PbHgCu2Se4 in I-42m | PET-OMat-S (machine-learned potential) | bulk modulus: 50 GPa
Na2ZnSnS4 in I-42m | B3LYP | bulk modulus: 37 GPa
CuLiTi4 in Cmmm | DFT (PBEsol) | bulk modulus: 99 GPa
V2BiYO8 in I-4m2 | DFT (PBEsol) | bulk modulus: 129 GPa
Ni7Fe in Fm-3m | EAM (force field) | bulk modulus: 171 GPa
Ni2BaAs2 in P-3m1 | DFT (PBEsol) | bulk modulus: 81 GPa
Ta3ZrSi4Te4 in I4mm | rVV10 | bulk modulus: 55 GPa
OsTi2 in P-3m1 | SevenNet-l3i5 (machine-learned potential) | bulk modulus: 192 GPa
AuSr2As in R3m | PET-MAD-S 1.6 (machine-learned potential) | bulk modulus: 35 GPa
Sr2HfS4 in I4/mmm | PET-OMat-S (machine-learned potential) | bulk modulus: 61 GPa
CdB2TiO6 in R-3 | SevenNet-0 (machine-learned potential) | bulk modulus: 128 GPa
HgZn3S2Se2 in Pm | MACE-MPA-0 (machine-learned potential) | bulk modulus: 58 GPa